Simulation summary

diamond-cubic Ge [Fd-3m], (111) surface, 16.3 Å film, hydrogen-capped; DFT (LDA); ionization potential (IP): 4.46 eV
(010) InN6Sc5 surface [Cmmm], 6.8 Å thick film; DFT (PBE); ionization potential (IP): 3.81 eV
ordered In0.5Ga0.5Se [R3m], two-dimensional (2D) nanosheet, 2 layers thick; PBE0@PBE (remark: doubtful); ionization potential (IP): 6.10 eV
Si2N2O, (010) film, about 8 Å thick; r2SCAN+D3(BJ); ionization potential (IP): 6.76 eV
(11-20) AuCu3OS surface [R3m], 6.6 Å thick film; DFT (PBE); ionization potential (IP): 5.19 eV
(010) AlAs3Ga2 surface [Imm2], 12.2 Å thick film; optB88-vdW; ionization potential (IP): 5.21 eV
(11-20) CuPt-type GaAs0.5Sb0.5 surface, 10.4 Å thick film; PBE+D3(BJ); ionization potential (IP): 4.67 eV
(11-20) AlInO3 surface [R3c], 10.3 Å thick film; DFT (PBEsol); ionization potential (IP): 6.67 eV
HfSe6SnZr, neutral antisite Hf on the Zr sublattice (HfZr) in a sheet, 36 atoms/cell; HSE06@PBE; ionization potential (IP): 6.19 eV
CdCl2 [P-4m2], two-dimensional (2D) nanosheet, 2 layers thick; HSE06@PBE; ionization potential (IP): 8.87 eV
ZrSiO4, (001) film, about 13 Å thick, with S for the outermost O; r2SCAN+D3(BJ)-ATM; ionization potential (IP): 6.22 eV
(0001) alpha-quartz GeO2 surface, 7.6 Å thick film; DFT (PBEsol); ionization potential (IP): 8.24 eV
(100) CoMgO2 surface [Pmn21], 6.6 Å thick film; PBE0 (remark: not the ground state); ionization potential (IP): 6.02 eV
HSi3 [P-3m1], two-dimensional (2D) nanosheet, 2 layers thick; DFT (PBEsol); ionization potential (IP): 4.60 eV
(010) O5Ta2 surface [Cmmm], 13.1 Å thick film; PBE+rVV10L; ionization potential (IP): 5.62 eV
(10-10) 2H-AlN surface, 16.2 Å thick film; DFT (PBEsol); ionization potential (IP): 5.72 eV; vs experimental value: AlN (P63mc): ionisation energy 9.5 eV (air-exposed epitaxial film, unchanged after sputter and anneal, synchrotron ARUPS)
Pt2S2SeTe [P3m1], two-dimensional (2D) nanosheet, 1-layer slab; DFT (LDA) (remark: doubtful); ionization potential (IP): 5.63 eV
(100) N5Sc4Y surface [C2/m], 13.9 Å thick film; DFT (PBEsol); ionization potential (IP): 3.85 eV
(110) zinc-blende MgO surface, 9.6 Å thick film; r2SCAN+rVV10; ionization potential (IP): 5.81 eV; vs experimental value: MgO (Fm-3m): ionisation energy 6.7 eV (MIES)
GeSe8SiSn2, two-dimensional (2D) nanosheet; PW91; ionization potential (IP): 5.80 eV
HgPbSe2 [R3m], two-dimensional (2D) nanosheet, 2 layers thick; r2SCAN+D3(BJ) (remark: doubtful); ionization potential (IP): 6.07 eV
(110) β-GaN surface, 7.9 Å thick film; DFT (PBEsol); ionization potential (IP): 5.79 eV; vs experimental value: GaN (P63mc): ionisation energy 7.5 eV (p-type; sum of electron affinity and band gap)
1T-HfS2 [P-3m1], two-dimensional (2D) nanosheet, 2 layers thick; DFT (PBE); ionization potential (IP): 6.55 eV
InScN2 [P3m1], (11-20) surface, 7.1 Å film; DFT (PBE); ionization potential (IP): 4.63 eV
HfSnS2Se2 [Pm], sheet, 1 layer; hybrid DFT (HSE06) (remark: doubtful); ionization potential (IP): 6.24 eV
(010) ordered Hf0.5Zr0.5O2 surface [P21/m], 7.2 Å thick film; DFT (r2SCAN); ionization potential (IP): 6.23 eV
ordered GaSe0.5S0.5 [P63mc], two-dimensional (2D) nanosheet, 1-layer slab; DFT (PBE) (remark: doubtful); ionization potential (IP): 6.19 eV
(010) Mg2S3Te3Zn4 surface [Cm], 6.2 Å thick film; DFT (r2SCAN); ionization potential (IP): 6.06 eV
O4Sn3Zn [I4mm], two-dimensional (2D) nanosheet, 2 layers thick; PBE+D3(BJ)+U (remark: doubtful); ionization potential (IP): 5.10 eV
(111) diamond cubic Si surface, H-capped slab of thickness 12.6 Å; HSEsol; ionization potential (IP): 5.18 eV
paraguanajuatite (Bi2Se3), two-dimensional (2D) nanosheet, 1-layer slab; DFT (LDA); ionization potential (IP): 6.09 eV
Sc2SeTe2 [R-3m], two-dimensional (2D) nanosheet, 1-layer slab; PBE+D3(BJ); ionization potential (IP): 5.10 eV